When SnCdRb2Te4 (space group I-42m, No. 121) is calculated with r²SCAN+rVV10, the magnetic moment is 0.00 μ_B/atom.

We ran r2SCAN on tetragonal KN3 and found that its ΔH_f is -0.19 eV atom⁻¹. In experiments on it, the formation enthalpy is -1.4 kJ/mol (298 K).

When LaKSiSe4 (space group P2_1, No. 4) is calculated with r²SCAN+rVV10, the shear modulus μ is 13 GPa and the modulus of elasticity is 34 GPa.

When BeHg2Te3 (space group Cc, No. 9) is calculated with r²SCAN+rVV10, the flatness of the equilibrium crystal shape is 1.1 and the ECS sphericity is 0.90.

We ran r²SCAN+rVV10 on Sc3Bi2Se (space group P63/mmc) and found that its theoretical band-gap energy is 0.00 eV.

We ran r2SCAN on a neutral oxygen-site vacancy (V(O)) in Ir2Ba4O9 (space group P321, No. 150) (O-rich) and found that its defect formation enthalpy ΔH_f is 2.69 eV.

When the (13-1) surface of monoclinic Cu2GeS3 (space group Cc) is calculated with r2SCAN (remark: may be polar), the surface energy is 0.46 J/m².

When In3Y9N2 (space group P-3m1, No. 164) is calculated with r2SCAN, the ρ is 5.71 g/cm³, the formation energy with respect to competing phases is 41 meV/atom, the atomisation energy per atom is 4.75 eV atom⁻¹ and the electronic DOS g(E_F) is 0.63 per eV per atom.

We ran r2SCAN on MnFe4Al3 (space group P4/mmm) (remark: the magnetic order is undecided) and found that its largest atom-resolved magnetic moment is 3.51 μB, its magnetic polarization J is 0.46 T, its unsigned degree of spin polarisation at E_F is 26 % and its energy of the lowest non-ferromagnetic order relative to the ferromagnetic state is -24 meV per magnetic atom.

When silver in an interstitial position (Ag(i)) in Hf2ON2 (space group P1, No. 1) is calculated with the study of a defect (r²SCAN, against HSE06's band edges), the defect formation energy E_f (E_F at midgap, most favorable chemical potentials) is 4.64 eV and the interstitial E_f at E_F = E_g/2 (elemental chemical potential) is 4.64 eV.

When a (311) slab of AuRuSc2 (space group Fm-3m, No. 225) is calculated with r²SCAN+rVV10, the work function is 3.53 eV.

We ran r²SCAN+rVV10 on a neutral barium-site vacancy (V(Ba)) in In2Ba4O (space group I4_1/amd, No. 141) and found that its change in net magnetic moment per vacancy is 0.00 μB.

When a (110) slab of AlPt2Sr2 (space group C2/c, No. 15) is calculated with learned potential, on a structure that it relaxed and DFT didn't, the MLIP adsorption energy of H (MLIP-relaxed structure, no DFT relaxation) is -0.84 eV.

When beta-HfNBr is calculated with HSE06, the theoretical band-gap energy is 2.79 eV.

When a (01-12) slab of delafossite InAgO2 (space group R-3m, No. 166) is calculated with the study of adsorption in HSE06+D4 (starting from r²SCAN's structures), the E_ads of CO (HSE06+D4) is -0.34 eV.

When In3Se4 (space group R-3m) is calculated with r2SCAN, the shear modulus μ is 15 GPa and the modulus of elasticity is 39 GPa.